Q: What does PBEsol give for TaSbO5 [No. 107] (under 7.5 GPa pressure)?
A: The change in volume is -5.753 %.

Task: estimate the r2SCAN result for CuSbS2 (copper antimony disulfide) [No. 160] (under 8 GPa pressure).
Answer: change in volume -11.51 %

Task: estimate the r2SCAN result for Hf2TiMoN4 [No. 99] (under 9 GPa pressure).
Answer: change in volume -2.998 %

Task: estimate the PBEsol result for 2H-barium manganite [No. 194] (under 1.5 GPa pressure) (remark: not the ground state).
Answer: change in volume -1.555 %